Calculated properties

Ti(0001) on OsO2(101) (rutile structure) | r2SCAN+rVV10 | interfacial distance: 0.89 Å
Pd(001) deposited on baddeleyite-structured HfO$_{2}$(001) | r2SCAN+rVV10 | interfacial distance: 1.60 Å
Na(110) deposited on Sc$_{2}$O$_{3}$(110) | r2SCAN+rVV10 | interfacial distance: 2.15 Å
TiN(001) on HfO2(101) (tetragonal zirconia structure) | r2SCAN+rVV10 | interfacial distance: 1.98 Å
Sb(0001) on O-ended PdCoO2(0001) (delafossite structure) | r2SCAN+rVV10 | interfacial distance: 1.98 Å
TiAl(101) deposited on WO$_{3}$(010) | r2SCAN+rVV10 | interfacial distance: 0.82 Å
Fe(110) deposited on rutile-structured TiO$_{2}$(100) | r2SCAN+rVV10 | interfacial distance: 1.38 Å
Sn(100) deposited on Sn-terminated CaSnO$_{3}$(010) | r2SCAN+rVV10 | interfacial distance: 2.14 Å
Ta(110) on MgO(110) (rock salt structure) | r2SCAN+rVV10 | interfacial distance: 2.16 Å
Rh(001) on BN(0001) (layered boron nitride structure) | r2SCAN+rVV10 | interfacial distance: 2.59 Å
Tl(0001) on Li2CO3(001) (zabuyelite structure) | r2SCAN+rVV10 | interfacial distance: 2.92 Å
Sn(100) deposited on LaScO$_{3}$(001) | r2SCAN+rVV10 | interfacial distance: 2.15 Å
Ir(001) on CaWO4(112) (scheelite structure) | r2SCAN+rVV10 | interfacial distance: 1.39 Å
Ir(001) on LaScO3(001) (orthorhombic perovskite structure) | r2SCAN+rVV10 | interfacial distance: 1.99 Å
Cr(110) deposited on WB(112) | r2SCAN+rVV10 | interfacial distance: 1.60 Å
Bi(0001) deposited on LiTaO$_{3}$(11−20) | r2SCAN+rVV10 | interfacial distance: 2.31 Å
Y(0001) deposited on tetragonal zirconia-structured ZrO$_{2}$(001) | r2SCAN+rVV10 | interfacial distance: 1.38 Å
Au(111) on SnO2(101) (rutile structure) | r2SCAN+rVV10 | interfacial distance: 2.13 Å
Pt(111) deposited on InTaO$_{4}$(010) | r2SCAN+rVV10 | interfacial distance: 2.08 Å
TiAl(101) on Ta3N5(011) (pseudobrookite structure) | r2SCAN+rVV10 | interfacial distance: 1.00 Å
Ni(111) deposited on ZnO(10−10) | r2SCAN+rVV10 | interfacial distance: 2.00 Å
Sb(0001) deposited on MgWO$_{4}$(010) | r2SCAN+rVV10 | interfacial distance: 2.87 Å
Ni(001) on GaPO4(01−12) (berlinite structure) | r2SCAN+rVV10 | interfacial distance: 1.49 Å
Cu3Au(111) on BaO-ended BaSnO3(001) (cubic perovskite structure) | r2SCAN+rVV10 | interfacial distance: 2.76 Å